*Al(N(CH3)2)2 + *CuCl → *Al(N(CH3)2)2Cl + *Cu over θ-CuAl2(001) (Al-terminated) by harmonic transition-state theory on RPBE//rev-vdW-DF2 (remark: the surface itself rearranges; the barrier may be too low, as DFT didn't follow the whole path) => log10 of the backward rate constant in s⁻¹ (300 °C, per site at unit coverages) 8.7
WOF4* → WF4* + O* on the Si-terminated tetragonal WSi2(112) surface by harmonic transition-state theory on rev-vdW-DF2 (remark: this method missed its lab check on barriers; the surface itself rearranges; a lower path, on which other bonds change too, may exist; only an estimate, as no saddle converged) => log10 of the backward rate constant in s⁻¹ (300 °C, per site at unit coverages) -4.4
reaction AlH(CH3)2* + TiI4* → AlH(CH3)2I* + TiI3* on the Al-terminated Al3Ti(110) surface by harmonic transition-state theory on r2SCAN+rVV10//rev-vdW-DF2 (remark: the same calculation in rev-vdW-DF2 missed its lab check on barriers; a bond is so stretched that an adsorbate may be little more than its pieces; may include the slab's own magnetism) => log10 of the backward rate constant in s⁻¹ (300 °C, per site at unit coverages) 10.7
the reaction SiH2F* → SiHF* + H* on Si-terminated NbSi2(10-12) by harmonic transition-state theory on RPBE//rev-vdW-DF2 (remark: the surface itself rearranges; further bonds break past the saddle) => log10 of the backward rate constant in s⁻¹ (300 °C, per site at unit coverages) 9.8
elementary step CH2CCHC(CH2)O* + O* → CH2C(O)CHCCH* + OH* on Mo(110) by harmonic transition-state theory on RPBE//rev-vdW-DF2 => log10 of the backward rate constant in s⁻¹ (300 °C, per site at unit coverages) 5.8
bond-breaking step that turns adsorbed NiF2 into adsorbed NiF plus fluorine adatom on Ni/Si-terminated NiSi(111) by harmonic transition-state theory on RPBE//rev-vdW-DF2 (remark: a bond is so stretched that an adsorbate may be little more than its pieces; the saddle has no imaginary mode on a rigid slab; the surface itself rearranges; the barrier may be too low, as DFT didn't follow the whole path) => log10 of the backward rate constant in s⁻¹ (300 °C, per site at unit coverages) 0.9
N(CH3)3 loss from AlH3(N(CH3)3)* to give AlH3* + N(CH3)3* on iridium (111) by harmonic transition-state theory on optB88-vdW//rev-vdW-DF2 (remark: the same calculation in rev-vdW-DF2 missed its lab check on barriers; a bond is so stretched that an adsorbate may be little more than its pieces; it probably has a faster way to split; only an estimate, as no saddle converged) => log10 of the backward rate constant in s⁻¹ (300 °C, per site at unit coverages) 1.2
reaction Ru(cymene)(chd)* → Ru(cyclo[C(C(CH3)2)CHCHC(CH3)CHCH])(chd)* + H* on Ru(0001), chd: 1,3-cyclohexadiene, cymene: p-cymene by harmonic transition-state theory on r2SCAN+rVV10//rev-vdW-DF2 (remark: the same calculation in rev-vdW-DF2 missed its lab check on barriers; a bond is so stretched that an adsorbate may be little more than its pieces) => log10 of the backward rate constant in s⁻¹ (300 °C, per site at unit coverages) -10.7